We ran PBEsol on rescaled r2SCAN geometries on a free-standing 0.42 nm thick (111) film of RuSi (ruthenium silicide) in Pm3̄m (5 atomic layers, both faces Si-terminated, 300 K, current along [1-21]) (remark: not checked against measurements) and found that its ballistic conductance per width is 4.88 G₀/nm, its ballistic conductance per cross-sectional area is 0.900 ×10¹⁵ S/m², its ratio to the bulk's ballistic conductance per area is 1.98 and its ratio to the bulk's conductivity (at the same constant relaxation time) is 1.21.
We ran PBEsol on rescaled r2SCAN geometries on a free-standing 0.67 nm thick (111) film of Ta in Im3̄m (7 atomic layers, 300 K, current along [10-1]) (remark: not checked against measurements; functionals differ widely on its moments) and found that its ballistic conductance per width (Fermi level shifted by -0.2 eV) is 6.46 G₀/nm, its ballistic conductance per width (Fermi level shifted by -0.1 eV) is 6.78 G₀/nm, its ballistic conductance per width (Fermi level shifted by +0.1 eV) is 6.13 G₀/nm and its ballistic conductance per width (Fermi level shifted by +0.2 eV) is 4.87 G₀/nm.
When a free-standing 1.79 nm thick (100) film of Cu in Fm3̄m (10 atomic layers, 300 K, current along [001]) is calculated with r2SCAN meta-GGA (remark: not checked against measurements), the ballistic conductance per width (Fermi level shifted by -0.2 eV) is 23.3 G₀/nm, the ballistic conductance per width (Fermi level shifted by -0.1 eV) is 24.0 G₀/nm, the ballistic conductance per width (Fermi level shifted by +0.1 eV) is 25.4 G₀/nm and the ballistic conductance per width (Fermi level shifted by +0.2 eV) is 25.6 G₀/nm.
We ran RPBE on rescaled PBEsol geometries on a free-standing 0.23 nm thick (111) film of Pt in Fm3̄m (1 atomic layer, 300 K, current along [1-21]) (remark: not checked against measurements) and found that its ballistic conductance per width (Fermi level shifted by -0.2 eV) is 10.1 G₀/nm, its ballistic conductance per width (Fermi level shifted by -0.1 eV) is 8.16 G₀/nm, its ballistic conductance per width (Fermi level shifted by +0.1 eV) is 6.65 G₀/nm and its ballistic conductance per width (Fermi level shifted by +0.2 eV) is 6.10 G₀/nm.
We ran r2SCAN on rescaled PBEsol geometries on a free-standing 1.2 nm thick (110) film of CoAl intermetallic in Pm3̄m (6 atomic layers, with 8.9 F atoms/nm² adsorbed in an ordered layer on the top face, 300 K, current along [001]) (remark: not checked against measurements) and found that its ballistic conductance per width (Fermi level shifted by -0.2 eV) is 11.2 G₀/nm, its ballistic conductance per width (Fermi level shifted by -0.1 eV) is 9.94 G₀/nm, its ballistic conductance per width (Fermi level shifted by +0.1 eV) is 7.88 G₀/nm and its ballistic conductance per width (Fermi level shifted by +0.2 eV) is 7.76 G₀/nm.
When a free-standing 1.18 nm thick (001) film of NbAs (niobium arsenide) in I4₁md (8 atomic layers, unlike faces with the top one Nb-terminated, with 8.3 Cl atoms/nm² adsorbed in an ordered layer on the top face, 300 K, current along the less conductive in-plane <100> axis) is calculated with PBEsol + non-self-consistent spin-orbit coupling on rescaled r2SCAN geometries (remark: not checked against measurements), the ballistic conductance per width (Fermi level shifted by -0.2 eV) is 4.97 G₀/nm, the ballistic conductance per width (Fermi level shifted by -0.1 eV) is 4.32 G₀/nm, the ballistic conductance per width (Fermi level shifted by +0.1 eV) is 3.23 G₀/nm and the ballistic conductance per width (Fermi level shifted by +0.2 eV) is 2.02 G₀/nm.
When a free-standing 1.39 nm thick (0001) film of Co in P63/mmc (7 atomic layers, 300 K, current along [11-20]) is calculated with r2SCAN on rescaled PBEsol geometries (remark: not checked against measurements), the ballistic conductance per width (Fermi level shifted by -0.2 eV) is 17.5 G₀/nm, the ballistic conductance per width (Fermi level shifted by -0.1 eV) is 18.9 G₀/nm, the ballistic conductance per width (Fermi level shifted by +0.1 eV) is 20.7 G₀/nm and the ballistic conductance per width (Fermi level shifted by +0.2 eV) is 20.0 G₀/nm.
When a free-standing 1.78 nm thick (110) film of Mo in Im-3m (8 atomic layers, with 7.1 F atoms/nm² adsorbed in an ordered layer on the top face, 300 K, current along [1-1-1]) is calculated with r2SCAN meta-GGA (remark: not checked against measurements), the ballistic conductance per width is 24.0 G₀/nm, the ballistic conductance per cross-sectional area is 1.04 ×10¹⁵ S/m², the ratio to the bulk's ballistic conductance per area is 0.865, the ratio to the bulk's conductivity (at the same constant relaxation time) is 0.629 and the ratio to the clean film's ballistic conductance (along the same crystal direction) is 0.802.
When a free-standing 4 nm thick (110) film of RhAl in Pm-3m (19 atomic layers, 300 K, current along [001]) is calculated with PBEsol on rescaled r2SCAN geometries (remark: not checked against measurements), the ballistic conductance per width (Fermi level shifted by -0.2 eV) is 22.6 G₀/nm, the ballistic conductance per width (Fermi level shifted by -0.1 eV) is 24.0 G₀/nm, the ballistic conductance per width (Fermi level shifted by +0.1 eV) is 26.7 G₀/nm and the ballistic conductance per width (Fermi level shifted by +0.2 eV) is 30.7 G₀/nm.
We ran r2SCAN meta-GGA on a free-standing 1.19 nm thick (101) film of MoSi2 in I4/mmm (12 atomic layers, both faces Si-terminated and cut 0.99 Å above the next Mo layer, 300 K, current along [010]) (remark: not checked against measurements) and found that its ballistic conductance per width is 7.47 G₀/nm, its ballistic conductance per cross-sectional area is 0.488 ×10¹⁵ S/m², its ratio to the bulk's ballistic conductance per area is 4.51 and its ratio to the bulk's conductivity (at the same constant relaxation time) is 2.86.
We ran PBEsol on rescaled r2SCAN geometries on a free-standing 0.62 nm thick (100) film of Ag in Fm-3m (3 atomic layers, 300 K, current along [011]) (remark: not checked against measurements) and found that its ballistic conductance per width (Fermi level shifted by -0.2 eV) is 7.00 G₀/nm, its ballistic conductance per width (Fermi level shifted by -0.1 eV) is 7.23 G₀/nm, its ballistic conductance per width (Fermi level shifted by +0.1 eV) is 7.85 G₀/nm and its ballistic conductance per width (Fermi level shifted by +0.2 eV) is 8.05 G₀/nm.
When a free-standing 3.98 nm thick (0001) film of MoP (molybdenum phosphide) in P6̄m2 (25 atomic layers, both faces Mo-terminated, 300 K, current along [11-20]) is calculated with RPBE on rescaled r2SCAN geometries (remark: not checked against measurements), the ballistic conductance per width (Fermi level shifted by -0.2 eV) is 29.5 G₀/nm, the ballistic conductance per width (Fermi level shifted by -0.1 eV) is 30.6 G₀/nm, the ballistic conductance per width (Fermi level shifted by +0.1 eV) is 28.8 G₀/nm and the ballistic conductance per width (Fermi level shifted by +0.2 eV) is 28.0 G₀/nm.
When a free-standing 0.39 nm thick (100) film of Ir in Fm3̄m (2 atomic layers, 300 K, current along [001]) is calculated with r2SCAN meta-GGA (remark: not checked against measurements; the relaxation wasn't fully converged; magnetic here, unlike the bulk, perhaps spuriously; functionals differ widely on its moments), the ballistic conductance per width (Fermi level shifted by -0.2 eV) is 10.6 G₀/nm, the ballistic conductance per width (Fermi level shifted by -0.1 eV) is 10.8 G₀/nm, the ballistic conductance per width (Fermi level shifted by +0.1 eV) is 10.1 G₀/nm and the ballistic conductance per width (Fermi level shifted by +0.2 eV) is 9.67 G₀/nm.
We ran PBEsol + non-self-consistent spin-orbit coupling on rescaled r2SCAN geometries on a free-standing 1.41 nm thick (110) film of Nb in Im3̄m (6 atomic layers, 300 K, current along [1-1-1]) (remark: not checked against measurements) and found that its ballistic conductance per width (Fermi level shifted by -0.2 eV) is 28.2 G₀/nm, its ballistic conductance per width (Fermi level shifted by -0.1 eV) is 26.4 G₀/nm, its ballistic conductance per width (Fermi level shifted by +0.1 eV) is 23.8 G₀/nm and its ballistic conductance per width (Fermi level shifted by +0.2 eV) is 22.9 G₀/nm.
When a free-standing 0.57 nm thick (110) film of CuAl2 in I4/mcm (5 atomic layers, both faces Al-terminated and cut 1.35 Å above the next Al layer, with 4.9 O atoms/nm² adsorbed in an ordered layer on the top face, 300 K, current along [001]) is calculated with RPBE on rescaled r2SCAN geometries (remark: not checked against measurements), the ballistic conductance per width (Fermi level shifted by -0.2 eV) is 2.31 G₀/nm, the ballistic conductance per width (Fermi level shifted by -0.1 eV) is 2.61 G₀/nm, the ballistic conductance per width (Fermi level shifted by +0.1 eV) is 4.03 G₀/nm and the ballistic conductance per width (Fermi level shifted by +0.2 eV) is 4.83 G₀/nm.
We ran PBEsol on rescaled r2SCAN geometries on a free-standing 1.84 nm thick (111) film of CoSi₂ (cobalt silicide) in Fm3̄m (18 atomic layers, both faces Si-terminated and cut 0.77 Å above the next Co layer, 300 K, current along [10-1]) (remark: not checked against measurements) and found that its ballistic conductance per width is 19.3 G₀/nm, its ballistic conductance per cross-sectional area is 0.812 ×10¹⁵ S/m², its ratio to the bulk's ballistic conductance per area is 1.01 and its ratio to the bulk's conductivity (at the same constant relaxation time) is 0.752.
When a free-standing 0.72 nm thick (0001) film of TaN in P-6m2 (5 atomic layers, both faces Ta-terminated, 300 K, current along [11-20]) is calculated with RPBE on rescaled r2SCAN geometries (remark: not checked against measurements; functionals differ widely on its moments), the ballistic conductance per width is 8.19 G₀/nm, the ballistic conductance per cross-sectional area is 0.872 ×10¹⁵ S/m², the ratio to the bulk's ballistic conductance per area is 21.1 and the ratio to the bulk's conductivity (at the same constant relaxation time) is 18.9.
When a free-standing 1.19 nm thick (111) film of Au in Fm-3m (5 atomic layers, 300 K, current along [1-21]) is calculated with r2SCAN meta-GGA (remark: not checked against measurements), the ballistic conductance per width is 13.2 G₀/nm, the ballistic conductance per cross-sectional area is 0.861 ×10¹⁵ S/m², the ratio to the bulk's ballistic conductance per area is 0.995 and the ratio to the bulk's conductivity (at the same constant relaxation time) is 0.995.
When a free-standing 0.67 nm thick (110) film of Rh in Fm3̄m (5 atomic layers, with 9.8 F atoms/nm² adsorbed in an ordered layer on the top face, 300 K, current along [1-10]) is calculated with r2SCAN meta-GGA (remark: not checked against measurements; magnetic here, unlike the bulk, perhaps spuriously; functionals differ widely on its moments), the ballistic conductance per width (Fermi level shifted by -0.2 eV) is 12.6 G₀/nm, the ballistic conductance per width (Fermi level shifted by -0.1 eV) is 12.3 G₀/nm, the ballistic conductance per width (Fermi level shifted by +0.1 eV) is 11.5 G₀/nm and the ballistic conductance per width (Fermi level shifted by +0.2 eV) is 12.1 G₀/nm.
We ran PBEsol on rescaled r2SCAN geometries on a free-standing 0.72 nm thick (100) film of NiAl intermetallic in Pm3̄m (5 atomic layers, both faces Al-terminated, with 6.1 O atoms/nm² adsorbed in an ordered layer on the top face, 300 K, current along [011]) (remark: not checked against measurements) and found that its ballistic conductance per width (Fermi level shifted by -0.2 eV) is 7.75 G₀/nm, its ballistic conductance per width (Fermi level shifted by -0.1 eV) is 7.79 G₀/nm, its ballistic conductance per width (Fermi level shifted by +0.1 eV) is 9.35 G₀/nm and its ballistic conductance per width (Fermi level shifted by +0.2 eV) is 9.23 G₀/nm.
When a free-standing 1.21 nm thick (100) film of TaAs (tantalum arsenide) in I4₁md (7 atomic layers, 300 K, current along [010]) is calculated with PBEsol on rescaled r2SCAN geometries (remark: not checked against measurements; functionals differ widely on its moments), the ballistic conductance per width (Fermi level shifted by -0.2 eV) is 3.95 G₀/nm, the ballistic conductance per width (Fermi level shifted by -0.1 eV) is 3.29 G₀/nm, the ballistic conductance per width (Fermi level shifted by +0.1 eV) is 2.50 G₀/nm and the ballistic conductance per width (Fermi level shifted by +0.2 eV) is 2.66 G₀/nm.
We ran PBEsol on rescaled r2SCAN geometries on a free-standing 0.43 nm thick (0001) film of Ru in P6₃/mmc (2 atomic layers, 300 K, current along [11-20]) (remark: not checked against measurements) and found that its ballistic conductance per width (Fermi level shifted by -0.2 eV) is 9.84 G₀/nm, its ballistic conductance per width (Fermi level shifted by -0.1 eV) is 9.61 G₀/nm, its ballistic conductance per width (Fermi level shifted by +0.1 eV) is 9.53 G₀/nm and its ballistic conductance per width (Fermi level shifted by +0.2 eV) is 12.3 G₀/nm.
When a free-standing 1.1 nm thick (11-20) film of Os in P63/mmc (8 atomic layers, 300 K, current along [0001]) is calculated with PBEsol on rescaled r2SCAN geometries (remark: not checked against measurements; the relaxation wasn't fully converged; functionals differ widely on its moments), the ballistic conductance per width is 15.2 G₀/nm, the ballistic conductance per cross-sectional area is 1.08 ×10¹⁵ S/m², the ratio to the bulk's ballistic conductance per area is 0.744 and the ratio to the bulk's conductivity (at the same constant relaxation time) is 0.355.
When a free-standing 0.32 nm thick (11-20) film of Pd₂Si (palladium silicide) in P6̄2m (5 atomic layers, unlike faces with the top one Pd-terminated and cut 0.44 Å above the next Pd layer, 300 K, current along [1-100]) is calculated with PBEsol + non-self-consistent spin-orbit coupling on rescaled r2SCAN geometries (remark: not checked against measurements), the ballistic conductance per width is 1.93 G₀/nm, the ballistic conductance per cross-sectional area is 0.466 ×10¹⁵ S/m², the ratio to the bulk's ballistic conductance per area is 1.36 and the ratio to the bulk's conductivity (at the same constant relaxation time) is 0.722.
When a free-standing 3.06 nm thick (001) film of NiSi (nickel silicide) in Pnma (44 atomic layers, both faces Si-terminated and cut 0.59 Å above the next Ni layer, 300 K, current along [010]) is calculated with r2SCAN meta-GGA (remark: not checked against measurements; a slightly lower magnetic state may exist), the ballistic conductance per width (Fermi level shifted by -0.2 eV) is 18.8 G₀/nm, the ballistic conductance per width (Fermi level shifted by -0.1 eV) is 19.9 G₀/nm, the ballistic conductance per width (Fermi level shifted by +0.1 eV) is 20.3 G₀/nm and the ballistic conductance per width (Fermi level shifted by +0.2 eV) is 20.7 G₀/nm.
When a free-standing 0.76 nm thick (111) film of CoSi (cobalt silicide) in P2₁3 (12 atomic layers, unlike faces with the top one Co-terminated and cut 0.71 Å above the next Si layer, 300 K, current along [10-1]) is calculated with r2SCAN meta-GGA (remark: not checked against measurements; magnetic here, unlike the bulk, perhaps spuriously; functionals differ widely on its moments), the ballistic conductance per width (Fermi level shifted by -0.2 eV) is 3.06 G₀/nm, the ballistic conductance per width (Fermi level shifted by -0.1 eV) is 2.49 G₀/nm, the ballistic conductance per width (Fermi level shifted by +0.1 eV) is 1.53 G₀/nm and the ballistic conductance per width (Fermi level shifted by +0.2 eV) is 1.88 G₀/nm.
When a free-standing 1.72 nm thick (110) film of PtAl in P213 (30 atomic layers, both faces Al-terminated and cut 0.65 Å above the next Al/Pt layer, 300 K, current along [1-10]) is calculated with PBEsol + non-self-consistent spin-orbit coupling on rescaled r2SCAN geometries (remark: not checked against measurements), the ballistic conductance per width is 7.53 G₀/nm, the ballistic conductance per cross-sectional area is 0.339 ×10¹⁵ S/m², the ratio to the bulk's ballistic conductance per area is 1.70 and the ratio to the bulk's conductivity (at the same constant relaxation time) is 1.36.
When a free-standing 0.92 nm thick (111) film of Al in Fm3̄m (4 atomic layers, 300 K, current along [10-1]) is calculated with r2SCAN meta-GGA (remark: not checked against measurements), the ballistic conductance per width (Fermi level shifted by -0.2 eV) is 15.8 G₀/nm, the ballistic conductance per width (Fermi level shifted by -0.1 eV) is 15.8 G₀/nm, the ballistic conductance per width (Fermi level shifted by +0.1 eV) is 16.0 G₀/nm and the ballistic conductance per width (Fermi level shifted by +0.2 eV) is 16.2 G₀/nm.
When a free-standing 2.96 nm thick (110) film of IrAl intermetallic in Pm3̄m (14 atomic layers, 300 K, current along [001]) is calculated with PBEsol on rescaled r2SCAN geometries (remark: not checked against measurements), the ballistic conductance per width (Fermi level shifted by -0.2 eV) is 17.7 G₀/nm, the ballistic conductance per width (Fermi level shifted by -0.1 eV) is 16.7 G₀/nm, the ballistic conductance per width (Fermi level shifted by +0.1 eV) is 15.9 G₀/nm and the ballistic conductance per width (Fermi level shifted by +0.2 eV) is 17.1 G₀/nm.
When a free-standing 0.5 nm thick (100) film of NbP in I41md (3 atomic layers, 300 K, current along [010]) is calculated with RPBE on rescaled r2SCAN geometries (remark: not checked against measurements; functionals differ widely on its moments), the ballistic conductance per width (Fermi level shifted by -0.2 eV) is 3.54 G₀/nm, the ballistic conductance per width (Fermi level shifted by -0.1 eV) is 2.81 G₀/nm, the ballistic conductance per width (Fermi level shifted by +0.1 eV) is 3.12 G₀/nm and the ballistic conductance per width (Fermi level shifted by +0.2 eV) is 2.92 G₀/nm.
We ran RPBE on rescaled r2SCAN geometries on a free-standing 0.61 nm thick (100) film of Al₃Sc intermetallic in Pm3̄m (3 atomic layers, both faces Al-terminated, with 6 O atoms/nm² adsorbed in an ordered layer on the top face, 300 K, current along [011]) (remark: not checked against measurements) and found that its ballistic conductance per width (Fermi level shifted by -0.2 eV) is 4.28 G₀/nm, its ballistic conductance per width (Fermi level shifted by -0.1 eV) is 4.22 G₀/nm, its ballistic conductance per width (Fermi level shifted by +0.1 eV) is 3.35 G₀/nm and its ballistic conductance per width (Fermi level shifted by +0.2 eV) is 3.81 G₀/nm.
We ran r2SCAN meta-GGA on a free-standing 0.67 nm thick (110) film of W in Im-3m (3 atomic layers, 300 K, current along [1-1-1]) (remark: not checked against measurements) and found that its ballistic conductance per width is 11.7 G₀/nm, its ballistic conductance per cross-sectional area is 1.34 ×10¹⁵ S/m², its ratio to the bulk's ballistic conductance per area is 1.61 and its ratio to the bulk's conductivity (at the same constant relaxation time) is 1.22.